Simulation summary

According to DFT-r2SCAN, ordered Hf0.8Zr0.2N [I4/m, #87] has a density of electronic states g(E) within roughly 0.2 eV on either side of the Fermi level of 0.298 states/eV per atom.
According to DFT (LDA), CuSn2ZnO4 [P4mm] has a density of electronic states g(E) within roughly 0.2 eV on either side of the Fermi level of 0.245 states/eV per atom.
At the LDA (VWN) level, BiBe2Br [P3m1, #156] (cell parameters taken from Be2BiI) shows a density of electronic states g(E) within roughly 0.2 eV on either side of the Fermi level of 0.147 states/eV per atom.
When Fe0.5Ni0.5 (alloy, Fm-3m) is measured, the ordered moment is 2.54 μB (single crystal, for Fe, 300 K, disordered, neutron scattering). At the DFT-PBE level, NiFe [R-3m, #166] shows a density of electronic states g(E) within roughly 0.2 eV on either side of the Fermi level of 0.870 states/eV per atom, an average electron speed at the Fermi level of 3.572 10⁵ m/s, a spin polarization around the Fermi energy of -52.04 % and a maximum local spin moment of 2.461 Bohr magnetons.
According to PW91, CdBeNF [P3m1, #156] (pressure: 5 GPa) has a density of electronic states g(E) within roughly 0.2 eV on either side of the Fermi level of 0.181 states/eV per atom.
At the LDA (VWN) level, TiW3Si5 [Cm, #8] shows a density of electronic states g(E) within roughly 0.2 eV on either side of the Fermi level of 0.224 states/eV per atom.
According to DFT (LDA), TiNbPb2O6 [P4mm, #99] (remark: doubtful) has a density of electronic states g(E) within roughly 0.2 eV on either side of the Fermi level of 0.256 states/eV per atom.
According to DFT-PBE, MnTiLa2S6 [Fm-3m, #225] has a density of electronic states g(E) within roughly 0.2 eV on either side of the Fermi level of 0.351 states/eV per atom, a spin polarization around the Fermi energy of -8.26 % and a maximum local spin moment of 3.246 Bohr magnetons.
According to DFT-PBE, Ru2TaTi [P4/mmm, #123] (under uniaxial strain of +1% in the [001] direction, other dimensions fixed) has a density of electronic states g(E) within roughly 0.2 eV on either side of the Fermi level of 0.848 states/eV per atom, an average electron speed at the Fermi level of 2.992 10⁵ m/s, a strain energy per atom of 1.428 meV/atom and a stress along the uniaxial loading direction (positive for tension) of 2.722 GPa.
According to DFT-PBEsol, WSiC2 [P63mc, #186] (ε_biax = -2% in the (11-20) plane) has a density of electronic states g(E) within roughly 0.2 eV on either side of the Fermi level of 0.449 states/eV per atom, a strain energy per atom of 13.92 meV/atom and an average in-plane stress (tensile positive) of -9.684 GPa.
According to DFT-PBEsol, In3Sb [Pmm2, #25] has a density of electronic states g(E) within roughly 0.2 eV on either side of the Fermi level of 0.484 states/eV per atom and an average electron speed at the Fermi level of 7.610 10⁵ m/s.
According to vdW-DF-cx, HfTaC2 [R-3m] has a density of electronic states g(E) within roughly 0.2 eV on either side of the Fermi level of 0.277 states/eV per atom and an average electron speed at the Fermi level of 7.497 10⁵ m/s.